Ge, substitutional O dopant, defect charge -1, 1 unpaired spin, O shifted off its lattice site, akin to an interstitial-vacancy complex / HSE06 hybrid DFT (remark: from a small supercell, whose images affect the defect strongly; rough, as an atom is too loosely held to be harmonic) / smallest eigenvalue of the on-site force-constant matrix of O 0.7 eV/Å² / on-site force constant of O along the intermediate principal axis 4.0 eV/Å² / on-site IFC of O (stiffest axis) 25.9 eV/Å²
zinc-blende BP (F-43m), O at an interstitial site, charge state q = 0 / HSE06 hybrid DFT (remark: from a small supercell, whose images affect the defect strongly) / smallest eigenvalue of the on-site force-constant matrix of O 2.8 eV/Å² / on-site force constant of O along the intermediate principal axis 6.8 eV/Å² / on-site IFC of O (stiffest axis) 80.6 eV/Å²
wurtzite AlN (P63mc), interstitial O, neutral / HSE06 hybrid DFT / smallest eigenvalue of the on-site force-constant matrix of O 3.2 eV/Å² / on-site force constant of O along the intermediate principal axis 20.0 eV/Å² / on-site IFC of O (stiffest axis) 48.9 eV/Å²
zinc-blende AlP, P-site O, defect charge -1, O relaxes away from the ideal site / HSE06 hybrid DFT / smallest eigenvalue of the on-site force-constant matrix of O 4.4 eV/Å² / on-site force constant of O along the intermediate principal axis 8.8 eV/Å² / on-site IFC of O (stiffest axis) 18.5 eV/Å²
GaP, P-site O, in the q = -1 charge state / GGA-PBEsol (remark: from a small supercell, whose images affect the defect strongly) / direction-independent on-site spring constant k of oxygen 3.7 eV/Å²
zinc-blende InP (F-43m), interstitial O, neutral / r2SCAN meta-GGA (remark: rough, as an atom is too loosely held to be harmonic) / smallest eigenvalue of the on-site force-constant matrix of O 0.8 eV/Å² / on-site force constant of O along the intermediate principal axis 4.0 eV/Å² / on-site IFC of O (stiffest axis) 42.3 eV/Å²
C (Fd-3m), substitutional O dopant, net charge: +1, unpaired electrons: 1 / HSE06 hybrid DFT (remark: from a small supercell, whose images affect the defect strongly) / smallest eigenvalue of the on-site force-constant matrix of O 23.8 eV/Å² / on-site force constant of O along the intermediate principal axis 30.1 eV/Å² / on-site IFC of O (stiffest axis) 30.1 eV/Å²
4H-SiC, C-site O, 4H, hexagonal C site, charge state +1, 1 unpaired electron / r2SCAN meta-GGA / smallest eigenvalue of the on-site force-constant matrix of O 7.0 eV/Å² / on-site force constant of O along the intermediate principal axis 13.2 eV/Å² / on-site IFC of O (stiffest axis) 14.1 eV/Å²
cubic BAs, As-site O, q = -1, 2S = 2, with off-center relaxation of O / GGA-PBEsol (remark: from a small supercell, whose images affect the defect strongly) / smallest eigenvalue of the on-site force-constant matrix of O 4.6 eV/Å² / on-site force constant of O along the intermediate principal axis 10.0 eV/Å² / on-site IFC of O (stiffest axis) 37.9 eV/Å²
diamond cubic Si (Fd-3m), O on Si's site, neutral, O relaxed off the site, like an interstitial beside a vacancy / HSE06 hybrid DFT (remark: from a small supercell, whose images affect the defect strongly) / smallest eigenvalue of the on-site force-constant matrix of O 2.8 eV/Å² / on-site force constant of O along the intermediate principal axis 5.5 eV/Å² / on-site IFC of O (stiffest axis) 35.0 eV/Å²
MgO / r2SCAN meta-GGA / direction-independent on-site spring constant k of oxygen 12.7 eV/Å²
wurtzite BeO / r2SCAN meta-GGA / direction-independent on-site spring constant k of oxygen 20.6 eV/Å²